Computed values

formula  symmetry  functional  formation energy from the elements [eV atom⁻¹]
RuCuP  F-43m, No. 216  GGA-PBEsol  -0.3